DFT results

* tetragonal AlNi2Ti (P4/mmm): DFT (PBEsol) formation energy from the elements -0.53 eV per atom
* orthorhombic SnSc2MgN4 (Pmm2): r²SCAN+SOC formation energy from the elements -1.21 eV per atom
* orthorhombic ZrAl4GeS10 (Amm2): DFT-LDA (remark: doubtful: it includes the strain energy of another functional's geometry) formation energy from the elements -1.04 eV per atom
* monoclinic TaS3 (P21/m): r²SCAN+rVV10 (remark: doubtful: it includes the strain energy of another functional's geometry) formation energy from the elements -1.00 eV per atom
* monoclinic GaN4 (C2/m): DFT (PBEsol) formation energy from the elements 0.44 eV per atom
* orthorhombic Zn2PAs3 (Cmc21): HSE06 hybrid DFT (remark: doubtful: it includes the strain energy of another functional's geometry) formation energy from the elements -0.15 eV per atom
* CuMn2Al3 (P4/mmm): SevenNet-0 (machine-learned potential) formation energy from the elements -0.26 eV per atom
* orthorhombic Bi2BaO4 (Cmcm): MACE-MPA-0 (machine-learned potential) formation energy from the elements -1.76 eV per atom
* cubic Pb6Ir7Y4 (Im-3m): vdW-DF3-opt1 formation energy from the elements -0.36 eV per atom
* tetragonal In2Cu2Au (I4mm): HSE06 hybrid DFT formation energy from the elements -0.02 eV per atom
* Nb2NiAl3 (P63/mmc): DFT-LDA (remark: doubtful: it includes the strain energy of another functional's geometry) formation energy from the elements -0.52 eV per atom
* monoclinic PtPd2CoGe8 (C2): r2SCAN meta-GGA formation energy from the elements -0.14 eV per atom